First-principles data

crystal & symmetry & method & density of electronic states g(E) within roughly 0.2 eV on either side of the Fermi level [states/eV per atom] \\
\hline
TiCoSi & P$\bar{6}$2m & GGA-PBEsol & 0.727 \\